First-principles data

FePt2 (I4/mmm) by r2SCAN, from the optical spectrum → free-carrier plasma frequency ω$_{p}$ 7.10 eV
Pd$_{7}$Se$_{2}$ (P2$_{1}$/c, no. 14) by r2SCAN, from the optical spectrum → free-carrier plasma frequency ω$_{p}$ 2.42 eV
Ba$_{2}$NaO (Cmme, no. 67), wavelength: 555, thickness: 200 by PBEsol, from the optical spectrum → free-carrier plasma frequency ω$_{p}$ 2.29 eV
InSb$_{2}$Te$_{4}$ (R$\bar{3}$m, no. 166), wavelength: 633, thickness: 10 by r2SCAN+rVV10, from the optical spectrum → free-carrier plasma frequency ω$_{p}$ 2.90 eV
Sc$_{4}$SbS$_{2}$ (C2/m, no. 12) by r2SCAN+rVV10, from the optical spectrum → free-carrier plasma frequency ω$_{p}$ 2.43 eV
SrRu2O8 (R-3) by r2SCAN, from the optical spectrum → free-carrier plasma frequency ω$_{p}$ 0.63 eV
CaGe (Cmcm, no. 63) by r2SCAN, from the optical spectrum → free-carrier plasma frequency ω$_{p}$ 2.96 eV
Co$_{6}$Si$_{2}$B (P$\bar{6}$2m, no. 189) by r2SCAN, from the optical spectrum → free-carrier plasma frequency ω$_{p}$ 2.18 eV
Nb$_{2}$InO$_{6}$ (C2/m, no. 12) by r2SCAN, from the optical spectrum → free-carrier plasma frequency ω$_{p}$ 1.55 eV
Au$_{3}$Pd$_{2}$Sr$_{3}$ (Cmcm, no. 63) by r2SCAN, from the optical spectrum → free-carrier plasma frequency ω$_{p}$ 3.07 eV
Mn$_{2}$BiSrO$_{6}$ (I4mm, no. 107) by r2SCAN+rVV10, from the optical spectrum → free-carrier plasma frequency ω$_{p}$ 3.31 eV
HgPm$_{4}$S$_{2}$ (R$\bar{3}$m, no. 166) by r2SCAN+rVV10, from the optical spectrum → free-carrier plasma frequency ω$_{p}$ 2.40 eV
Hf5TaFe6 (Cmmm) by r2SCAN, from the optical spectrum → free-carrier plasma frequency ω$_{p}$ 3.86 eV
SnCu$_{4}$Mg (F$\bar{4}$3m, no. 216) by r2SCAN, from the optical spectrum → free-carrier plasma frequency ω$_{p}$ 4.28 eV
Ca$_{3}$N (P$\bar{3}$m1, no. 164), wavelength: 1064, thickness: 10 by PBEsol, from the optical spectrum → free-carrier plasma frequency ω$_{p}$ 2.47 eV
Ba2Sn2Bi (Immm) by r2SCAN+rVV10, from the optical spectrum → free-carrier plasma frequency ω$_{p}$ 3.42 eV